[TASK] IrPO₄ (space group No. 63): calculated offset of the lowest direct gap above the band gap from the TASK meta-GGA = 0.06 eV
[r2SCAN] Hf2N (space group P-3m1): elastic shear modulus = 111 GPa, E-modulus = 279 GPa
[r2SCAN] C15 PrPt₂: elastic shear modulus = 71 GPa, E-modulus = 187 GPa
[r2SCAN] Cr₂NbO₆ (1 0 0) (space group No. 136): work function φ = 6.44 eV